Computed values

* K$_{2}$TeS$_{2}$ [No. 44]: DFT-r2SCAN density 3.02 g/cm^3, E$_{compound}$ − E$_{competing}$ phases 31 meV atom⁻¹, E$_{coh}$ per atom 2.92 eV per atom
* α-RuP4 [P21/c]: PBEsol, fully quasi-harmonic fully quasi-harmonic average linear thermal expansivity at 300 K using the PBEsol functional 5.4 ppm/K
* Sc$_{2}$BeHg [No. 225]: DFT-PBEsol volume 18.6 Å^3/atom
* ReTc3 [Pm-3m]: anisotropic Eliashberg theory in PBEsol, with spin-orbit coupling Tc within anisotropic Migdal-Eliashberg theory (SOC included) 15.1 K